Formula  Symmetry  Theory  Result
KAcFeH6  No. 156  PBEsol  volume 11.0 Å³/atom
MgPd4Zn2Ga  No. 38  r2SCAN  density 9.344 g/cm³; mean distance to the nearest neighbour 2.651 Å; lattice constant a 6.858 Å; lattice constant b 5.813 Å; lattice constant c 17.40 Å